Calculated properties

- kyawthuite (BiSbO4) (C2/c), interstitial O, in the growth that favours it most: r2SCAN with HSE06 band edges formation energy with Fermi level at valence band top (charge +4) 0.49 eV, formation energy with Fermi level at valence band top (charge +3) 1.38 eV, formation energy with Fermi level at valence band top (charge +2) 0.95 eV
- orthorhombic BaGdAuS3 (Cmcm, no. 63), Mössbauer signal from 197Au nuclei: r2SCAN quadrupole splitting (Au) -1.55 mm/s, field gradient Vzz (Au) -13.5 ×10²¹ V/m², field gradient's asymmetry (Au) 0.74
- triclinic SrS2O7 (P-1, no. 2), free holes: HSE06 + spin-orbit coupling (remark: The holes are so heavy that they may hop rather than move in bands, which the calculation assumes) highest power factor over relaxation time (600 K) 3.4 ×10¹⁰ W/(m K² s), highest power factor over relaxation time (900 K) 2.9 ×10¹⁰ W/(m K² s)
- monoclinic Ba2GaGeN (P2_1/m, no. 11), La-for-Ba substitution, 2e (0.2, 0.25, 0.96), under optimal growth conditions for forming this defect: r2SCAN+rVV10 with HSE06 band edges (remark: further charges may be stable) formation energy with Fermi level at valence band top (charge +1) -0.10 eV, formation energy with Fermi level at valence band top (charge 0) 0.27 eV